Simulation summary

r2SCAN-D4//ωB97X-D3(BJ) gives gaseous CH2FCH=CH2 (name: 3-fluoropropene) (remark: this method's mean absolute error is over its lab check's limit) a vertical IE of 9.96 eV. transition-state theory on r2SCAN+rVV10 gives the reaction [C5H7O2]* + Ru(EtCp)(NC4H4) → EtCp* + [C5H7O2]Ru(NC4H4) (Ru(EtCp)(NC4H4) = (ethylcyclopentadienyl)(pyrrolyl)ruthenium) at a full inhibitor layer of acetylacetone (enol) (bound by Hacac + NH2* → C5H7O2* + NH3; 3.4 per nm²) on amorphous Si3N4 surface with 4.3 NH2 nm⁻² and 4.3 NH nm⁻² (surface cell area 1.16 nm², p = 10 Pa) (remark: not checked against measurements; from a constrained structure, not a true saddle; its edge-sharing tetrahedra may be unusually reactive; one patch of a glass that a learned potential made; the final products' energy is unknown; the slab has a lower form; with estimated vibrations) a log10 of the site-normalized net reaction rate in s⁻¹ at 150 °C, with competing channels neglected of -82.1, a log10 of the site-normalized net reaction rate in s⁻¹ at 250 °C, with competing channels neglected of -66.8 and a log10 of the site-normalized net reaction rate in s⁻¹ at 350 °C, with competing channels neglected of -56.3. one-shot HSE06 on r2SCAN+rVV10 orbitals and geometries predicts that a freestanding rutile-type TiO2 (P42/mnm) nanosheet with (101) faces and a thickness of 4 cation layers (before adsorption) (remark: not checked against measurements; these methods wrongly put other TiO2 phases below rutile) has an energy difference ΔE relative to the bulk tetragonal rutile (P42/mnm) phase of 420.0 meV per cation. B3LYP-D4/C-PCM with no outer waters predicts that aqueous [Ni(C3H4N2)(H2O)5]²⁺ (octahedral, triplet, ligand bound by 1 ring N, protonated at ring N; ligand, in any protonation state: pyrazole) has a bond distance from Ni to the endocyclic N atom of the ligand of 2.041 Å, a d_min(Ni–OH2) of 2.096 Å and a longest Ni–water bond distance of 2.110 Å. hybrid DFT (HSE06) gives an O vacancy near the interface of monoclinic HfO2(001) on amorphous SiO2 (6.0 Å into the amorphous SiO2 from interface 1, total charge 0, reaction: Si-Si + a free H atom → Si• + H-Si, or a bridge of H) (remark: one path at one site in one model; not checked against measurements) a forward activation energy of 0.09 eV, a reverse barrier of 0.68 eV and a reaction energy ΔE_r (E_FS − E_IS) of -0.60 eV. HSE06-D3(BJ)//r2SCAN+rVV10 predicts that HfI4 adsorbed on a full inhibitor layer of ethanol (bound by EtOH + OH* → C2H5O* + H2O; 5.9 per nm²), less one molecule per cell, on a-HfO2 slab with 6.7 surface OH per nm² (in-plane cell area 1.19 nm²) (remark: not checked against measurements; one patch of a glass that a learned potential made) has a non-dissociative adsorption energy (negative if bound) of -1.18 eV. r2SCAN+rVV10 gives wz-AlN with a cation-site In concentration of 8.33% ((0001) film, -2% epitaxial strain, one Al44In4N48 SQS supercell) an average QTAIM atomic charge of Al of 2.50 e, an average QTAIM atomic charge of In of 1.55 e and an average QTAIM atomic charge of N of -2.42 e. DFT (r2SCAN) predicts that an In atom (bonded to 6 O; 3.83 Å from the defect) at interstitial H (charge -1; as H on metal; nearest metals Ga at 1.8 Å, In at 1.8 Å, In at 2.9 Å, Ga at 3.0 Å and Ga at 3.3 Å) in amorphous ternary oxide containing indium and gallium in a mole ratio of 2 to 1 (remark: not checked against measurements; a learned potential made the glass; usually not the lowest form at this charge; without the cell's charged background, about 0.2 eV higher per unit of positive charge; with the core hole its sign may differ) has a ΔE_B(In 1s, initial state) with respect to the pristine-film In average of -0.06 eV and an In 1s BE shift (initial state only, same atom, defective minus pristine) of -0.01 eV.